First-principles data

Task: estimate the hybrid DFT (HSE06) result for Ra2NbMoO6 (space group Fm-3m).
Answer: E_form -2.64 eV per atom

Q: What does DFT (r2SCAN) give for Ca3Ni4Si11 (space group Amm2)?
A: The E_form is -0.45 eV per atom.